Calculated properties

Crystal & Space group & Case & Functional & Result \\
\hline
rhombohedral ordered GaP0.25As0.75 & R3m & -1.5% axial strain in the [0001] direction & GGA-PBE & average volume per atom 23 A^3/atom \\
monoclinic HfSnGe4Si2O16 & C2/m & under +1.5% shear between [001] and [010] & GGA-PBEsol & average nearest-neighbour interatomic distance 1.865 Å; shortest bond length from Si to its first coordination sphere 1.782 Å; distance from silicon to the furthest atom in its first coordination sphere 1.853 Å \\